Simulation summary

* VMoS₂Se₂ [Cm]: PBEsol+DMFT largest paramagnetic-state d-shell local moment at long times 0.529 μ_B, largest instantaneous d-electron local moment 1.848 μ_B, ratio of the quasiparticle effective mass to the band mass 1.500
* Y₆MoSb₂(101̄0) slab [P6̄2m], thickness t = 7.0 Å: PBEsol+DMFT largest paramagnetic-state d-shell local moment at long times 0.099 μ_B, largest instantaneous d-electron local moment 1.819 μ_B, ratio of the quasiparticle effective mass to the band mass 1.024
* MnAu₂Ga [Fm3̄m], neutral Mn-on-Au antisite, supercell of 32 atoms: PBEsol+DMFT largest paramagnetic-state d-shell local moment at long times 3.809 μ_B, largest instantaneous d-electron local moment 3.899 μ_B
* Ni₄Au₃In₃ [P2/m]: PBEsol+DMFT largest paramagnetic-state d-shell local moment at long times 0.104 μ_B, largest instantaneous d-electron local moment 0.973 μ_B, ratio of the quasiparticle effective mass to the band mass 1.422
* PdPtBi₂ [P3̄m1]: PBEsol+DMFT largest paramagnetic-state d-shell local moment at long times 0.017 μ_B, largest instantaneous d-electron local moment 0.687 μ_B, ratio of the quasiparticle effective mass to the band mass 1.009
* Ti8CO4 [P-4m2]: PBEsol+DMFT largest paramagnetic-state d-shell local moment at long times 0.183 μ_B, largest instantaneous d-electron local moment 1.615 μ_B
* TaV₃Ga₂C₂ [P3m1], Fe on the vanadium site (site 1 of 3), 16.7% Fe-doped: PBEsol+DMFT largest paramagnetic-state d-shell local moment at long times 1.055 μ_B, largest instantaneous d-electron local moment 1.975 μ_B
* h-LiMnBO₃: PBEsol+DMFT (remark: not the ground state) largest paramagnetic-state d-shell local moment at long times 4.847 μ_B, largest instantaneous d-electron local moment 4.862 μ_B
* Ru2ZnO6 [P42/mnm]: PBEsol+DMFT largest paramagnetic-state d-shell local moment at long times 0.597 μ_B, largest instantaneous d-electron local moment 1.786 μ_B
* TiAl₃ [I4/mmm], Fe on the Al site (site 2 of 5), 4.17% Fe-doped: PBEsol+DMFT largest paramagnetic-state d-shell local moment at long times 1.305 μ_B, largest instantaneous d-electron local moment 2.115 μ_B
* Zr₃Mn₃Ge₂Si [P6̄2m]: PBEsol+DMFT largest paramagnetic-state d-shell local moment at long times 1.838 μ_B, largest instantaneous d-electron local moment 2.618 μ_B, ratio of the quasiparticle effective mass to the band mass 3.329
* NiAsS [P213], neutral Ni vacancy, 24-atom cell: PBEsol+DMFT largest paramagnetic-state d-shell local moment at long times 0.161 μ_B, largest instantaneous d-electron local moment 1.057 μ_B
* Mg₆RhAg₂ [P3̄m1]: PBEsol+DMFT largest paramagnetic-state d-shell local moment at long times 0.040 μ_B, largest instantaneous d-electron local moment 0.891 μ_B, ratio of the quasiparticle effective mass to the band mass 1.023
* MnAl₂ [Fddd], neutral Al vacancy, supercell of 24 atoms: PBEsol+DMFT largest paramagnetic-state d-shell local moment at long times 2.489 μ_B, largest instantaneous d-electron local moment 2.904 μ_B
* NbCo2Pt [P4/mmm], neutral Nb-on-Pt antisite, 32-atom cell: PBEsol+DMFT largest paramagnetic-state d-shell local moment at long times 0.276 μ_B, largest instantaneous d-electron local moment 1.726 μ_B
* TcCl3 [C2/m]: PBEsol+DMFT largest paramagnetic-state d-shell local moment at long times 0.768 μ_B, largest instantaneous d-electron local moment 1.682 μ_B, ratio of the quasiparticle effective mass to the band mass 1.966
* YMn₂Si₂(100) slab [I4/mmm], thickness t = 7.7 Å: PBEsol+DMFT largest paramagnetic-state d-shell local moment at long times 2.922 μ_B, largest instantaneous d-electron local moment 3.196 μ_B
* TiVZn₆ [P6̄m2]: PBEsol+DMFT largest paramagnetic-state d-shell local moment at long times 1.713 μ_B, largest instantaneous d-electron local moment 2.636 μ_B
* Rh₂Ni₃ [Immm]: PBEsol+DMFT largest paramagnetic-state d-shell local moment at long times 0.261 μ_B, largest instantaneous d-electron local moment 1.265 μ_B, ratio of the quasiparticle effective mass to the band mass 1.664
* IrNi2Ge [P4/mmm]: PBEsol+DMFT largest paramagnetic-state d-shell local moment at long times 0.148 μ_B, largest instantaneous d-electron local moment 1.028 μ_B
* Cr₃N [P312], neutral He interstitial, supercell of 24 atoms: PBEsol+DMFT largest paramagnetic-state d-shell local moment at long times 0.433 μ_B, largest instantaneous d-electron local moment 2.068 μ_B
* Co₂Ni(110) slab [I4/mmm], thickness t = 3.4 Å: PBEsol+DMFT largest paramagnetic-state d-shell local moment at long times 1.382 μ_B, largest instantaneous d-electron local moment 1.788 μ_B, ratio of the quasiparticle effective mass to the band mass 4.387
* Sc4Pd2CuIn [R-3m]: PBEsol+DMFT largest paramagnetic-state d-shell local moment at long times 0.014 μ_B, largest instantaneous d-electron local moment 0.764 μ_B
* CrSnO₂ [P6₃/mmc], Bi on the Sn site, 1 in every 8 substituted: PBEsol+DMFT largest paramagnetic-state d-shell local moment at long times 2.944 μ_B, largest instantaneous d-electron local moment 3.080 μ_B
* D022 NbAl₃, Mn on the Nb site, 1 in every 9 substituted: PBEsol+DMFT largest paramagnetic-state d-shell local moment at long times 2.165 μ_B, largest instantaneous d-electron local moment 2.659 μ_B
* Ti₄RhCo [P4/mmm], neutral Rh vacancy, supercell of 24 atoms: PBEsol+DMFT largest paramagnetic-state d-shell local moment at long times 0.287 μ_B, largest instantaneous d-electron local moment 1.646 μ_B
* Ba2Fe2OS2F2 [I4/mmm], neutral S vacancy, 36-atom cell: PBEsol+DMFT largest paramagnetic-state d-shell local moment at long times 3.816 μ_B, largest instantaneous d-electron local moment 3.844 μ_B
* AgNbSe₃(100) slab [Cmcm], thickness t = 5.2 Å: PBEsol+DMFT largest paramagnetic-state d-shell local moment at long times 0.118 μ_B, largest instantaneous d-electron local moment 1.667 μ_B, ratio of the quasiparticle effective mass to the band mass 1.036
* Mn₂NiAl₃(110) slab [P4/mmm], thickness t = 7.8 Å: PBEsol+DMFT largest paramagnetic-state d-shell local moment at long times 3.331 μ_B, largest instantaneous d-electron local moment 3.506 μ_B
* Mn₄VFeAl₂ [P4/mmm]: PBEsol+DMFT largest paramagnetic-state d-shell local moment at long times 1.939 μ_B, largest instantaneous d-electron local moment 2.362 μ_B
* TiAu₂ [I4/mmm]: PBEsol+DMFT largest paramagnetic-state d-shell local moment at long times 0.423 μ_B, largest instantaneous d-electron local moment 1.687 μ_B
* MnAlSi [Pnma], neutral Al vacancy, supercell of 24 atoms: PBEsol+DMFT largest paramagnetic-state d-shell local moment at long times 0.923 μ_B, largest instantaneous d-electron local moment 2.048 μ_B